DFT results

Q: What does r2SCAN+rVV10 give for single Hf atom on freestanding 1T-HfSe2 monolayer with two Se vacancies at nearest sites on opposite faces (as adsorbed) (remark: the spin state depends on the k-mesh)?
A: The Hirshfeld moment of Hf is 0.17 μB and the net spin moment is 2 μB.